Computed values

1. HfZrO4 (Pc), N on O's site, on the O site with 1 Hf + 2 Zr neighbours at a mean 2.11 Å, net spin 0 μB at charge +3 and 1 μB at charge +2, in a metastable form at charge +2: r2SCAN meta-GGA (remark: it has rearranged away from the named sites; the carrier changes its orbital on the way; one vibration describes it poorly; the host also self-traps holes; such barriers missed their lab check, and real ones can be far lower) classical activation energy for hole capture at charge +2, from the CC diagram 0.43 eV
2. a Si vacancy with added 2 H near the interface of nitrided SiO2 on 4H-SiC(11-20), 2.2 Å into the 4H-SiC from interface 1: r2SCAN meta-GGA (remark: one site in one model; the defect moves or rebonds away from this site; includes a wider rearrangement of the stack; a broken-symmetry spin state; the same calculation in HSE06 missed its lab check) +2/0 trap level above the valence band edge of 4H-SiC 0.21 eV
3. SiH2Cl2* dissociation into SiH2Cl* and Cl* on Si-terminated TaSi2(10-12) with 7.9 preadsorbed Br atoms per nm², 1.53 nm² cell: rev-vdW-DF2 (remark: this method missed its lab check on clean surfaces' barriers; the surface itself rearranges; an adsorbed state may be short-lived; it may split as it lands; the layer has a lower arrangement that the search missed; the layer rearranges into a higher form than its reference, and a lower one may exist; may include a further rebuilding of the surface; only an estimate, as no saddle converged) energy barrier for the surface reaction from the adsorbed initial state 2.30 eV
4. Ir substituting for one Ti atom at a depth of 1.1 Å in Si/Ti-terminated Ti5Si3(0001): r²SCAN+rVV10 on rescaled rev-vdW-DF2 geometries (remark: the same calculation in rev-vdW-DF2 missed its lab check on pure metals; the slab may have a lower magnetic state) substitution energy E_sub (Ir on the Ti site, elemental solid reference states) -0.38 eV, solute segregation energy (zero at the corresponding site 3.8 Å deep, negative where this site is more stable) -0.11 eV
5. glassy GeSe, reaction Ge-Se + HF → Ge-F + H-Se of one molecule with one Ge-Se bond, at one 2.37 Å bond picked as typical, with the attacked Ge bonded to 2 Se and 2 Ge, and the leaving Se to 2 Ge at an angle of 107° to the bond: transition-state theory on r²SCAN+rVV10 (remark: not checked against measurements; a learned potential made the glass; other bonds change too; no tunnelling or back reaction) lg A at 25 °C (prefactor A in s⁻¹, incl. ZPVE contribution) 13.5, lg k at 400 °C (rate constant k in s⁻¹, reactant molecule already beside the bond) 7.0, log₁₀ of the pseudo-first-order rate constant per bond in s⁻¹, in equilibrium with gas at 1 bar and 400 °C -2.0, lg A at 400 °C (prefactor A in s⁻¹, incl. ZPVE contribution) 12.9, lg k at 900 °C (rate constant k in s⁻¹, reactant molecule already beside the bond) 9.3, log₁₀ of the pseudo-first-order rate constant per bond in s⁻¹, in equilibrium with gas at 1 bar and 900 °C 1.4
6. CH2NH2(ads) → CH2(ads) + NH2(ads) on NiSi(010) (Ni–Si termination, axis order b < a < c): RPBE//rev-vdW-DF2 energy barrier for the surface reaction from the adsorbed initial state 1.20 eV
7. β-Si3N4(0001) with 6.0 NH2 and 6.0 NH per nm², reaction N-Al(NH2)(OiPr)* + NH3 → N-Al(NH2)2* + iPrOH (co-reactant's ligand exchange; following N-H* + AlMe2(OiPr) → N-AlMe(OiPr)* + CH4 and then N-AlMe(OiPr)* + NH3 → N-Al(NH2)(OiPr)* + CH4; the grafted Al is bonded to one N and two NH2 of the surface), 1.50 nm² cell: HSE06-D3(BJ)//r²SCAN+rVV10 with a ωB97M-V cluster correction (remark: r2SCAN+rVV10 missed its lab check on barriers; other bonds change too) E_act (adsorbed reactants → TS) 1.60 eV
8. gaseous RuO2(OH)2, name: dihydroxodioxoruthenium: binary-encounter-Bethe (BEB) theory on G0W0 levels//ωB97X-D3(BJ) (remark: not checked against measurements) ⟨σ_ion v⟩ for Maxwellian electrons at kT_e = 2 eV 1.4e-16 m³/s, ⟨σ_ion v⟩ for Maxwellian electrons at kT_e = 3 eV 1.4e-15 m³/s, ⟨σ_ion v⟩ for Maxwellian electrons at kT_e = 5 eV 1.1e-14 m³/s, ⟨σ_ion v⟩ for Maxwellian electrons at kT_e = 10 eV 6.7e-14 m³/s
9. ZB GaAs, Cr-for-Ga substitution, charge -1, spin 2, about Cs symmetry, nucleus: Ga with 4 As at 2.41 to 2.46 Å, 4.07 Å from the atom with the most spin: DD-PBE0 on HSE06 geometries (remark: the isotropic part lacks core polarization) ⁶⁹Ga isotropic hyperfine coupling 41.0 MHz, Ga-69 dipolar hyperfine constant A_dip (A∥ = A_iso + 2A_dip) 0.78 MHz
10. glassy Nb2O5, reaction Nb-O + HF → Nb-F + H-O of one molecule with one Nb-O bond, at one 1.9 Å bond picked as typical, with the attacked Nb bonded to 6 O, and the leaving O to 3 Nb at angles of 106° and 131° to the bond: r²SCAN+rVV10 (remark: this method missed its lab check on reaction energies; a learned potential made the glass; the search is unsure in glasses with a metal; the attacked bond doesn't fully break) ΔE_rxn (vs. free molecule + empty glass, negative = favourable) -0.09 eV
11. GaF3(01-12) at its fivefold site, reaction Ga* + 3 F* + 2 PEt3(g) → Ga vacancy + GaF3(PEt3)2(g) at a top Ga atom (originally bonded to 5 F), 2.01 nm² cell: HSE06-D3(BJ)//r²SCAN+rVV10 (remark: not checked against measurements) overall energy of reaction per atom etched 1.57 eV
12. zinc-blende AlAs (F-43m, No. 216), missing Al atom, net spin 1 μB at charge -2 and 0 μB at charge -3: HISS (remark: this method missed its lab check) ε(−3/−2) − E_v 1.63 eV, E_c − ε(−3/−2) 0.75 eV